DFT results

thiophene adsorbed on α-cristobalite SiO2(101) with 4.9 single silanols per nm², coverage 0.61 per nm², intact
functional: HSE06-D3//r²SCAN+rVV10
remark: the same calculation in r2SCAN+rVV10 missed its lab check
adsorption energy, negative when adsorption is favourable: -0.61 eV